DFT results

compound	space group	system	functional	result
K2CuAuC4	P4/mmm	lattice fixed to that of Rb2CuAuC4	r²SCAN	Hill shear modulus 14.78 GPa; VRH-averaged elastic modulus E 37.64 GPa; stiffness matrix element C11 19.92 GPa; stiffness matrix element C12 4.19 GPa; stiffness matrix element C13 -0.18 GPa
BGa3Al3Sb7	R3m	-	PET-OMat-S+D3(BJ) (machine-learned potential)	Hill shear modulus 29.38 GPa; VRH-averaged elastic modulus E 74.94 GPa; stiffness matrix element C11 97.43 GPa; stiffness matrix element C12 35.26 GPa; stiffness matrix element C13 30.78 GPa; stiffness matrix element C33 112.7 GPa